First-principles data

compound & space group & case & method & remark & result \\
\hline
Mo & Im$\bar{3}$m & pair of substitutional Cl and S atoms on the Mo sublattice, 108 atoms in the defect-free supercell & r2SCAN & the two sharing one site, which wasn't tried, may be lower & Cl–S distance in the lowest-energy configuration found 2.84 angstrom \\
shorted FeCAP made of (001)-oriented Pca21 Hf$_{0.5}$Zr$_{0.5}$O$_2$ and (111)-oriented, tantalum-terminated TaN electrodes & - & 8 cation planes across the film, ordered alloy, misfit taken up by straining the rock-salt TaN, abrupt single-domain approximation, P measured from cubic fluorite, 1/2 O inserted per terminal cation at the top interface, upward polarization & spin-polarized r2SCAN+rVV10 on geometries relaxed without spin & not checked against measurements; an electrode reconstructed; an electrode reconstructed in the reference capacitor; includes any change in the interface's reconstruction & formation energy of the O-rich interface from the stoichiometric one, referenced to O$_2$ at 0 K without correction -4.91 eV per O added \\
the aqueous reaction B(NH2)2(NHB(NH2)2) + H2O → B(NH2)3 + B(OH)(NH2)2 & - & undissociated molecules at 1 mol/L in pure water, no explicit solvent & DLPNO-CCSD(T)/CBS//B3LYP-D4 plus ωB97M-V/SMD solvation & checked against only a few measurements & ΔG$_{rxn}$ at 25 °C -43.5 kJ/mol \\
a single Au adatom on Fe(100) & - & - & RPBE & - & shortest interatomic distance to Fe at the equilibrium adsorption site (lowest in energy) 2.69 angstrom; vertical adatom height in the most favourable adsorption site, referenced to the clean surface's outermost atom 1.87 angstrom; Bader partial charge at the energetically preferred site -0.59 e; magnitude of the adatom's Hirshfeld magnetic moment (spin only) at the lowest-energy site 0.25 Bohr magnetons \\
SiO2 on Si(110) & - & Si atom (bonded to 1 H at 1.55 Å, 1 O at 1.73 Å and 3 Si at 2.41 to 2.46 Å; bonded to the added H; 0.6 Å into the Si from the interface) at interstitial H (charge -1; 0.3 Å into the Si from the interface) in a stack & HSE06 ΔSCF & atoms' shifts narrowly missed their lab check; one small model of the interface; the frozen core made Si's shifts 12% too large in test molecules & Si 2p binding energy shift with respect to the average in the interior of defect-free silicon 0.15 eV \\
amorphous mixed oxide of indium, gallium and zinc in the atomic proportions 2:1:1 & - & O atom (bonded to 2 In and 1 Ga; to 3 In and 1 Ga without the defect; 1.73 Å from the defect) at interstitial H (charge -1; as a hydroxyl; nearest metals Ga at 2.4 Å, In at 2.5 Å, Ga at 2.7 Å, Zn at 2.7 Å and In at 2.7 Å) & HSE06 on r2SCAN geometries & such values missed their lab check; a learned potential made the glass; metals trap two of the electrons, and in HSE06 such forms are almost never as stable as charge +1; includes a lasting rearrangement of the glass & ¹⁷O quadrupole coupling C_Q (eQV_zz/h) -3.84 MHz \\
clean (2×2)-reconstructed InP(111)A surface & - & neutral As atom on P's site, 1.80 nm² simulation cell & rev-vdW-DF2//r2SCAN+rVV10 & r2SCAN+rVV10 missed its lab check & ΔE$_{seg}$(6→2, 4-fold site), negative = favourable -0.09 eV; energy change on moving the atom from the sixth atomic layer to a threefold second-layer site, negative if favourable -0.26 eV; E$_{seg}$, 6th → 4th layer (negative if favorable) -0.03 eV \\
Ta$_2$C & P$\bar{3}$m1 & Ta-site Rh & r2SCAN & - & QTAIM atomic charge q(Rh) -0.49 e; μ(Rh) 0 Bohr magnetons; relaxation volume ΔV$_{rel}$ -3.0 Å^3; minimum Rh-C distance 2.22 angstrom \\
CH3 adsorbed on Co/Si-terminated CoSi(100) precovered with 20.5 Co per nm² & - & 1.17 nm² cell & RPBE//rev-vdW-DF2 & the same calculation in rev-vdW-DF2 missed its lab check on clean surfaces & chemisorption or physisorption energy (negative if bound) -1.78 eV; adsorption energy difference from the bare surface (positive if weaker) 0.01 eV \\
bare GaAs(110) & - & C atom (bonded to 2 H, C and Ga; C-C 1.53 Å, C-Ga 1.99 Å; one of 2 alike) of intact adsorbed GaEt3, coverage 0.74 per nm² & HSE06 ΔSCF on r2SCAN+rVV10 geometries & its lab check passed, but had no case like this; at best metastable, as a reacted form is lower & E$_B$(C 1s) (adsorbate-free surface E$_{vac}$ = 0, calibrated to one experimental line) 288.23 eV \\
surface dissociation step SiH$_3$OCH(CH$_3$)$_2$* + * → SiH$_2$OCH(CH$_3$)$_2$* + H* on Si/Ti-terminated Ti$_5$Si$_3$(0001) & - & - & harmonic transition-state theory on rev-vdW-DF2 & this method missed its lab check on barriers; the program warned about an electronic state; the saddle has no imaginary mode on a rigid slab; the barrier may be too low, as DFT didn't follow the whole path; it probably has a faster way to split; the saddle is mainly another motion than the bond's breaking & log10(k$_f$/s⁻¹) at 200 °C 9.7; log10(k$_f$/s⁻¹) at 300 °C 10.3; log10(k$_f$/s⁻¹) at 400 °C 10.7; base-10 logarithm of the per-site reverse rate constant in s⁻¹ at 300 °C and unit coverages 1.0 \\
normally bonded Si-Si pair near the interface between SiO$_2$ and the (001) face of Si$_{0.75}$Ge$_{0.25}$ constrained to the Si in-plane lattice parameter & - & located in Si$_{0.75}$Ge$_{0.25}$, interface 1 at a distance of 1.5 Å & HISS & one site in one model; one charge is only metastable; the same calculation in HSE06 missed its lab check & E(+2/0) − E$_V$, with E$_V$ of Si$_{0.75}$Ge$_{0.25}$ -0.78 eV \\
wurtzite GaN & P63mc & Cd on Ga's site next to S on N's site, charge 0, Cs symmetry, local vibrational mode: the highest of 3, in a phonon gap & r2SCAN & its lab check passed, but had no case like this & harmonic frequency shift Δω for ³⁴S relative to ³²S at the defect's sulfur site -9.5 1/cm \\
monoclinic HfO$_2$ & P2$_1$/c & Hf-site Si next to interstitial N, charge +2, spin 1/2, about C1 symmetry, nucleus: N with 2 O at 1.30 to 1.32 Å and 1 Si at 1.78 Å, part of the defect and with the most spin & DD-PBE0 on HSE06 geometries & - & ¹⁴N Fermi contact hyperfine constant 37.8 MHz; ¹⁴N dipolar HFCC A$_{dip}$ (A∥ = A$_{iso}$ + 2A_dip) 36.8 MHz; quadrupolar coupling constant C$_Q$ for nitrogen-14 4.83 MHz; site spin magnetisation (Voronoi-cell integration) 0.579 electrons \\
amorphous In-Ga-Zn oxide (In:Ga:Zn = 5:1:3) & - & O atom (bonded to 2 In and 1 Zn; 3.96 Å from the defect) at an O vacancy holding two H (charge 0; as two H on metals; the missing O was bonded to 2 In and 2 Zn; nearest metals In at 2.1 Å, Zn at 2.3 Å, In at 2.4 Å, Zn at 2.6 Å and Zn at 3.7 Å) & LAK on r2SCAN geometries & such values missed their lab check; a learned potential made the glass & ¹⁷O quadrupole coupling C_Q (eQV_zz/h) 4.87 MHz \\
cubic diamond (C) & - & substitutional Zn, charge -1, spin 1/2, about C3v symmetry, nucleus: Zn with 4 C at 1.78 to 1.85 Å, part of the defect, 1.85 Å from the atom with the most spin & HSE06 & - & C$_Q$(⁶⁷Zn) 87.3 MHz; nuclear quadrupole coupling asymmetry η 0.00; site spin magnetisation (Voronoi-cell integration) 0.134 electrons; local s-channel spin population (PAW-sphere projection) -0.006 electrons; spin-up minus spin-down p occupation in the atom's PAW sphere 0.113 electrons; atomic d spin population ρ$_d$ (PAW sphere) 0.071 electrons \\